A15 Nb₃Pt (Pm3̄n), Ru_Nb, substitution level 1/24 / r²SCAN / substitution energy 0.02 eV